DFT results

r²SCAN predicts that CaMgNiH4 in P213 has a highest phonon frequency of 1670 cm-1, a mean phonon frequency of 650 cm-1, a Debye temperature of the mean phonon frequency of 1247 K, a widest phonon gap of 672 cm-1, a zero point energy of 120.9 meV/atom and an isochoric specific heat at 298 K of 0.782 J/(g K).
r²SCAN + SOC predicts that holes in BiInSeS2 in P21/m (remark: The undoped crystal's own electrons and holes change the coefficient by 10 μV/K or more up to 10¹⁸ per cm³ at 900 K, and the second set's often at heavier doping and lower temperature too. Those values hang on the gap, and on giving electrons and holes the same relaxation time. r2SCAN usually makes a gap too narrow. HSE06 gives these bands a gap of 1.35 eV) has a Seebeck coefficient at 900 K (doping 1e+18 per cm³) of 516 μV/K, a Seebeck coefficient at 900 K (doping 1e+19 per cm³) of 585 μV/K, a Seebeck coefficient at 900 K (doping 1e+20 per cm³) of 390 μV/K and a Seebeck coefficient at 900 K (doping 1e+21 per cm³) of 193 μV/K.
r²SCAN gives LiHF2 in R-3m an energy above hull of 0.0 meV/atom, a cohesive energy of 3.88 eV/atom and a density of 2.30 g/cm³. Measurements on it find a density of 2.22 g/cm³.
r²SCAN + SOC gives conduction electrons in Ba3(BO3)(PO4) in P63mc a highest power factor over relaxation time (300 K) of 3.5 ×10¹⁰ W/(m K² s), a highest power factor over relaxation time (600 K) of 8.1 ×10¹⁰ W/(m K² s) and a highest power factor over relaxation time (900 K) of 12 ×10¹⁰ W/(m K² s).
r²SCAN + SOC gives conduction electrons in K2PbCr2O8 in R-3m a Seebeck coefficient at 600 K (doping 1e+18 per cm³) of -677 μV/K, a Seebeck coefficient at 600 K (doping 1e+19 per cm³) of -478 μV/K, a Seebeck coefficient at 600 K (doping 1e+20 per cm³) of -280 μV/K and a Seebeck coefficient at 600 K (doping 1e+21 per cm³) of -98 μV/K.
r²SCAN gives BaPdAs2 in Cmcm (remark: has imaginary modes; without LO-TO splitting) a highest zone-center phonon frequency of 191 cm-1.
HSE06 + SOC gives conduction electrons in alpha-Sr3(PO4)2 in R-3m a Seebeck coefficient at 300 K (doping 1e+18 per cm³) of -389 μV/K, a Seebeck coefficient at 300 K (doping 1e+19 per cm³) of -200 μV/K, a Seebeck coefficient at 300 K (doping 1e+20 per cm³) of -66 μV/K and a Seebeck coefficient at 300 K (doping 1e+21 per cm³) of -45 μV/K.
r²SCAN+rVV10 gives Ba6PtS5 in C2/m (for T = 300 K) a frequency below which heat is carried (50%) of 30 cm-1 and a frequency below which heat is carried (90%) of 89 cm-1.